{"compound": "NiRuGe2", "space_group": "P21/m", "method": "r²SCAN", "mean distance d_avg of the 6 nearest atoms from the Ru site [angstrom]": 2.516}